DFT results

- low-density amorphous InGaZnO4 (5.53 g/cm³), O atom (bonded to 2 Ga; 3.35 Å from the defect) at an O vacancy holding one H (charge +1; as H on metal; the missing O was bonded to 3 Ga and 1 Zn; nearest metals Ga at 2.1 Å, Zn at 2.2 Å, Ga at 2.4 Å, Ga at 2.5 Å and Ga at 3.1 Å): HSE06 on r2SCAN geometries (remark: such values missed their lab check; a learned potential made the glass; the structure isn't a minimum in HSE06) ¹⁷O quadrupole coupling constant (C_Q) 5.25 MHz